With HSE06, we obtain for interstitial Cu near the interface of SiO2 on Si3N4 (0.5 Å into the amorphous SiO2 from interface 2, bonded to 2 N + 2 O at charge +2, bonded to 1 N + 1 O + 2 Si at charge -1) (remark: one site in one model; one charge is only metastable; its depth differs with its charge; this method missed its lab check) an ε(+2/+1) − E$_{VBM}$, a-Si$_3$N$_4$ of -0.30 eV, an E$_C$ − E$_t$ (+2/+1, a-Si$_3$N$_4$) of 4.75 eV, an ε(+2/+1) − E$_{VBM}$, a-SiO$_2$ of 2.03 eV and an E$_C$ − E$_t$ (+2/+1, a-SiO$_2$) of 5.44 eV.
With r²SCAN, we obtain for interstitial H near the interface of amorphous Al2O3 on amorphous Si3N4 (2.3 Å into the amorphous Si3N4 from interface 2, bonded to 1 N at charge +1, bonded to 1 Si at charge -1) (remark: one site in one model; the same calculation in HSE06 missed its lab check) an ε(+1/-1) − E$_{VBM}$, a-Si$_3$N$_4$ of 1.74 eV.